Computed values

Task: estimate the r²SCAN result for KRuP in P4/nmm.
Answer: net magnetic moment 0.0 μB/atom

Task: estimate the r2SCAN+U result for CsAgMnF$_6$ in F$\bar{4}$3m, #216.
Answer: net magnetic moment 0.0 μB/atom

Task: estimate the r²SCAN result for CaFe$_2$S$_4$ in Cccm, #66.
Answer: net magnetic moment 0.0 μB/atom

Q: What does r²SCAN give for rubidium hydroxide in P3$_1$, #144?
A: The net magnetic moment is 0.0 μB/atom.

Task: estimate the r²SCAN result for CaNi$_4$Ge$_2$ in I4/mcm, #140.
Answer: net magnetic moment 0.0 μB/atom

Q: What does r²SCAN give for MgPb$_5$ in P6$_3$/mmc, #194?
A: The net magnetic moment is 0.0 μB/atom.

Q: What does r²SCAN give for EuIrCu in Imma?
A: The net magnetic moment is 2.3 μB/atom.

Task: estimate the r2SCAN+rVV10 result for CsAg3HgTe3 in Cmme.
Answer: net magnetic moment 0.0 μB/atom

Task: estimate the HSE06 result for CsLaTiO$_4$ in P2$_1$/m, #11.
Answer: net magnetic moment 0.0 μB/atom

Q: What does r²SCAN give for Rb$_2$MgPb in Cmcm, #63?
A: The net magnetic moment is 0.0 μB/atom.

Task: estimate the GGA-PBE result for ScNbCo$_2$Sb$_2$ in P$\bar{4}$m2, #115.
Answer: net magnetic moment 0.0 μB/atom

Task: estimate the GGA-PBE result for K$_2$HfSe$_3$ in Cmcm, #63.
Answer: net magnetic moment 0.0 μB/atom

Task: estimate the r²SCAN result for dicobalt carbide in Pnnm, #58.
Answer: net magnetic moment 0.0 μB/atom

Q: What does r²SCAN give for Li$_9$U$_2$S$_8$ in R$\bar{3}$m, #166 (remark: the magnetic order is undecided)?
A: The net magnetic moment is 0.3 μB/atom.

Task: estimate the r²SCAN result for aluminum thallium sulfate in P$\bar{3}$m1, #164.
Answer: net magnetic moment 0.0 μB/atom

Task: estimate the r²SCAN result for NaLuSe2 in P63/mmc.
Answer: net magnetic moment 0.0 μB/atom

Q: What does GGA-PBE give for BaDy$_2$CoO$_5$ in Immm, #71 (remark: 4f moments left out)?
A: The net magnetic moment is 0.0 μB/atom.

Task: estimate the r²SCAN result for AcCuNb$_2$O$_7$ in P2/m, #10.
Answer: net magnetic moment 0.0 μB/atom

Task: estimate the r²SCAN result for Ru$_7$B$_6$P in P$\bar{6}$, #174.
Answer: net magnetic moment 0.0 μB/atom

Task: estimate the r2SCAN+D4 result for AlTeI$_7$ in Pc, #7.
Answer: net magnetic moment 0.0 μB/atom

Q: What does r2SCANh give for K2TeO3 in P-3?
A: The net magnetic moment is 0.0 μB/atom.

Task: estimate the r²SCAN result for Sr$_4$CaPtCd$_2$ in Fmmm, #69.
Answer: net magnetic moment 0.0 μB/atom

Q: What does r2SCAN+rVV10 give for MnBe$_2$P$_2$ in P$\bar{4}$m2, #115?
A: The net magnetic moment is 0.0 μB/atom.

Q: What does r²SCAN give for MgO3(O2) in Pmm2?
A: The net magnetic moment is 0.0 μB/atom.